[rev-vdW-DF2] reaction cyclo[C(CC)CCCHCHCH]* → cyclo[C(C)CCCHCHCH]* + C* on Ru(10-15): TS bond distance of the cleaving C–C bond = 2.09 Å, magnitude of the TS imaginary frequency with the slab atoms held fixed = 341 1/cm, transition-state net Bader charge of the adsorbate = -1.64 e, ZPE correction to the forward barrier = -0.07 eV